DFT results

crystal	symmetry	system	method	remark	strain perpendicular to the (001) plane [%]
HfTiO4	I41md	+2.25% biaxial strain in the (001) plane	GGA-PBEsol	-	-1.274
VNbO5	Cm, No. 8	(001) plane strained biaxially by -1.5%	GGA-PBEsol	doubtful	1.768